First-principles data

formula, space group, method, lowest q = 0 optical phonon frequency ν_opt (minus sign if imaginary) [1/cm]
Ru2GeSi, P21, PBEsol, 135.9
ZrTiS2, P4mm, PET-OMat-S (machine-learned potential), 29.61
orthorhombic PtRu5, "Pmmn, orthorhombic", SevenNet-0 (machine-learned potential), -89.45
monoclinic Ni4MoV, "C2/m, monoclinic", PET-OMat-S (machine-learned potential), 130.7
tetragonal LaSi2NbO8, "I-4m2, tetragonal", MACE-MPA-0 (machine-learned potential), 103.1
monoclinic CdPdHf4, "C2/m, monoclinic", PET-MAD-S 1.6 (machine-learned potential), 16.96
In2TeSe, R3m, r2SCAN+D3(BJ), 37.22
hexagonal W2CSi, "P-6m2, hexagonal", PBEsol, 145.0